According to r²SCAN, Cu2 Ge2 Y1 (I4/mmm) has a closest Cu–Ge contact distance of 2.42 Å and a closest Y–Ge contact distance of 3.10 Å.

According to r²SCAN, double perovskite La₂MgZrO₆ has a closest Zr–O contact distance of 2.09 Å, a closest Mg–O contact distance of 2.10 Å and a closest La–O contact distance of 2.39 Å.

According to r²SCAN+U, Ba2 Ce1 Nb1 O6 (I4/m) has a closest Nb–O contact distance of 2.00 Å, a closest Ce–O contact distance of 2.35 Å and a closest Ba–O contact distance of 2.78 Å.

At the r²SCAN+rVV10 level, C₂₀H₂₀CdN₂O₈ (P1̄) shows a closest H–O contact distance of 0.98 Å, a closest H–C contact distance of 1.08 Å, a closest C–O contact distance of 1.24 Å, a closest N–C contact distance of 1.34 Å, a NN C–C separation of 1.38 Å and a closest Cd–O contact distance of 2.30 Å.

At the r²SCAN+rVV10 level, Bi5 S1 Sr8 (I4̄) shows a closest Sr–S contact distance of 3.13 Å and a closest Sr–Bi contact distance of 3.31 Å.

According to r²SCAN+rVV10, Ba3 P2 S8 (P2₁/c) has a closest P–S contact distance of 2.03 Å and a closest Ba–S contact distance of 3.16 Å.

According to r²SCAN, Pd1 Pt12 Sn3 (P4/mmm) has a closest Pt–Sn contact distance of 2.78 Å, a closest Pd–Pt contact distance of 2.80 Å and a NN Pt–Pt separation of 2.80 Å.

At the r²SCAN level, Al1 O6 Rh1 Sr2 (Fm3̄m) shows a closest Al–O contact distance of 1.89 Å, a closest Rh–O contact distance of 1.95 Å and a closest Sr–O contact distance of 2.72 Å.